Simulation summary

| Formula | Space group | Theory | Density [g/cm³] | Energy above competing phases [meV/atom] | Cohesive energy [eV/atom] |
|---|---|---|---|---|---|
| SrB<sub>3</sub>O<sub>5</sub>F | P2<sub>1</sub> | DFT-r2SCAN | 4.05 | 4 | 6.52 |